Simulation summary

At the rev-vdW-DF2 level, CaIn2PbBr6 (R3) (+3% uniaxial strain along [0001], other dimensions held) shows a calculated VBM–CBM gap of 3.03 eV.

At the SevenNet-l3i5 (machine-learned potential) level, BeZn2S3 (P3m1) shows a lowest zone-centre optic mode frequency (negative when imaginary) of 68.53 1/cm.